When ordered CaS0.5Se0.5 in R-3m, No. 166 (+1.5% [0001] uniaxial strain) is calculated with DFT-PBEsol, the energy difference ΔE with respect to the unstrained lattice is 1.279 meV per atom and the uniaxial stress (+ tensile, − compressive) is 1.180 GPa.
When BaO2 in Cmcm, No. 63 is calculated with DFT-HSE06 (remark: doubtful: it relaxed to a cell whose proportions differ from the given one's by over 8%), the lowest zone-center optical phonon frequency (negative if imaginary) is 93.63 cm-1.
When Co5Fe in P-62m, No. 189 is calculated with DFT-r2SCAN, the electronic DOS in a window of about ±0.4 eV centered on the Fermi energy is 0.963 states/eV per atom, the spin polarization near EF is -73.39 %, the maximum zone-centre phonon frequency ω_max of the modelled cell is 251.1 cm-1, the maximum atom-resolved spin moment is 2.820 μ_B and the mixing enthalpy (reference states: Co and Fe, both in space group P63/mmc) is -76.06 meV per atom.
When Cu2SrSiS4 in I-42m, No. 121 is calculated with PBEsol+D3(BJ), the volume per atom is 18 Å3/atom.
When Ba2Au3Si in Pmm2 is calculated with DFT-r2SCAN, the electronic DOS in a window of about ±0.2 eV centered on the Fermi energy is 0.525 states/eV per atom, the directionally averaged bare plasma frequency is 3.131 eV and the directionally averaged resistivity–mean free path product is 25.06 10⁻¹⁶ Ω m².
When Cs2AgBiBr6 in Fm-3m (at 4 GPa) is calculated with TASK, the effective mass of electrons is 0.30 mₑ.
When ZnCd2CaTe4 in I-4, No. 82 is calculated with DFT-PBEsol, the formation energy per atom is -0.6 eV atom⁻¹.
We ran r2SCAN+D3(BJ) on Ti2SiPTe2 in P-4m2 and found that its formation energy per atom is -0.8 eV atom⁻¹.
When Ta2SiC in Immm is calculated with DFT-r2SCAN, the volume per atom is 15 Å3/atom.
We ran rVV10 on ZrTe2Se in P2_1/m, No. 11 and found that its shear modulus (VRH average) is 21.49 GPa, its aggregate Young's modulus Y (VRH) is 54.28 GPa and its Poisson's ratio (Voigt–Reuss–Hill average) is 0.263.
When Pt in I4/mmm, No. 139 is calculated with TPSS, the electronic DOS in a window of about ±0.2 eV centered on the Fermi energy is 1.145 states/eV per atom and the mean Fermi speed is 6.414 10⁵ m/s.
When InAl5AsSb5 in P3m1 (at 1.5 GPa) is calculated with DFT-r2SCAN, the volume per atom is 29 Å3/atom.
We ran PET-OMAD-S (machine-learned potential) on AuMoTi2 in Ama2, No. 40 and found that its shear modulus (VRH average) is 70.75 GPa, its aggregate Young's modulus Y (VRH) is 186.3 GPa, its Poisson's ratio (Voigt–Reuss–Hill average) is 0.316, its longitudinal wave velocity of the polycrystalline aggregate is 5.067 km/s, its polycrystalline transverse sound velocity is 2.626 km/s and its Debye temperature (elastic) is 349.3 K.
When GaIrHf in F-43m, No. 216 is calculated with DFT-r2SCAN, the volume per atom is 19 Å3/atom.
When CsRbLiAlH6 in P3m1 is calculated with PET-MAD-S 1.6 (machine-learned potential), the polycrystalline transverse sound velocity is 2.080 km/s and the Debye temperature (elastic) is 274.6 K.
We ran DFT (LDA) on PdCu3 in R-3m and found that its electronic DOS in a window of about ±0.4 eV centered on the Fermi energy is 0.374 states/eV per atom.